Computed values

CrB-type strontium monogermanide [Cmcm] / r²SCAN + spin-orbit coupling (remark: The undoped crystal's own electrons and holes change the coefficient by 10 μV/K or more up to 10²¹ per cm³ at 300 K, up to 10²¹ at 600 K and up to 10²¹ at 900 K, and the second set's often at heavier doping and lower temperature too. Those values, of which some even have their sign reversed, hang on the overlap, and on giving electrons and holes the same relaxation time. r2SCAN can close a real gap) / thermoelectric power of the undoped crystal at 300 K: -3 μV/K / thermoelectric power of the undoped crystal at 600 K: -8 μV/K / thermoelectric power of the undoped crystal at 900 K: -16 μV/K
PrMnGeO5 [P-1], at 300 K / r²SCAN+U / median mean free path of heat carriers: 41 nm / median heat-carrier speed: 3.0 km/s / median heat-carrier lifetime: 12 ps
Ba<sub>3</sub>(VO)<sub>2</sub>(PO<sub>4</sub>)<sub>4</sub> [P-1], calculated at 300 K / r2SCAN / frequency at 50% cumulative lattice thermal conductivity for 100 nm grains: 74 1/cm / frequency at 90% cumulative lattice thermal conductivity for 100 nm grains: 427 1/cm
AgZnGaS<sub>3</sub> [Cm], free carriers (electrons) / r²SCAN + spin-orbit coupling / max. power factor/τ (T = 300 K): 1.8 ×10¹⁰ W/(m K² s) / max. power factor/τ (T = 600 K): 4.8 ×10¹⁰ W/(m K² s) / max. power factor/τ (T = 900 K): 9.8 ×10¹⁰ W/(m K² s)